r²SCAN+rVV10 gives PdNi8CuSn2 (P3m1) a volume of 12.3 Å³ per atom.
vdW-DF gives Ni₂LaO₄ (I4₁/a) a net moment of 0.14 μB per atom.
HSE06+D3 gives XeF₂ (I4/mmm) (+1.5% [001] uniaxial strain, lateral dimensions fixed) a mean distance to the nearest neighbour of 1.995 Å, a shortest distance from F to its first shell of neighbours of 1.995 Å and a longest distance from F to its first shell of neighbours of 1.995 Å.
hybrid DFT (HSE06) gives KCdPS4 (I-4) a density of 2.432 g/cm³, a mean distance to the nearest neighbour of 2.262 Å, a lattice constant a of 6.838 Å, a lattice constant c of 9.074 Å and a mean distance from the K site to its 4 nearest neighbours of 3.056 Å.
DFT (r2SCAN) predicts that CuAsN₂ (I4̄2d) has a shear modulus (Hill average) of 72.98 GPa, a Young's modulus (Hill average) of 191.7 GPa, an elastic constant C11 of 227.9 GPa, an elastic constant C12 of 138.8 GPa, an elastic constant C13 of 140.7 GPa and an elastic constant C33 of 247.4 GPa.
SCAN+rVV10 predicts that CuCd₅ (P4/mmm) (remark: doubtful: the k-mesh, or the interpolation on it, may be too coarse) has a density of states within about 0.2 eV of the Fermi level of 0.358 states/eV per atom.
PET-MAD-S 1.6 (machine-learned potential) predicts that AlIn₃P₃As (Pmm2) has a bulk modulus of 66 GPa.
TASK gives SeO₃ (P4̄2₁c) (under an applied pressure of 6 GPa) a mean electron mass of 0.66 electron masses.
PET-OMAD-S (machine-learned potential) gives SnGaLiSe₄ (Aem2) an energy of formation of -0.59 eV per atom.
revTPSS gives CrZr₃Se₆ (R3̄) a net moment of 0.40 μB per atom.
DFT (PBEsol) gives CuTlF₃ (Pm3̄m) (remark: doubtful) a volume of 13.5 Å³ per atom.
SevenNet-0 (machine-learned potential) predicts that Cu₉Mn₂Sb (P4/mmm) has a lowest optical phonon at the zone centre (negative if imaginary) of 55.11 cm⁻¹.